Calculated properties

formula & system & functional & remark & isotropic ¹⁷O HFCC [MHz] & ¹⁷O dipolar hyperfine coupling T (A∥ = a$_{iso}$ + 2T) [MHz] \\
\hline
α-Al$_{2}$O$_{3}$ & Hf–N defect pair (Hf$_{\mathrm{Al}}$–N$_{\mathrm{O}}$), charge +1, spin 1/2, about C1 symmetry, nucleus: O with 3 Al at 1.85 to 2.02 Å and 1 Hf at 1.97 Å, 4.06 Å from the atom with the most spin & r²SCAN on HSE06 geometries & in a test radical the isotropic part was over 25% off the all-electron value & -5.53 & -3.63 \\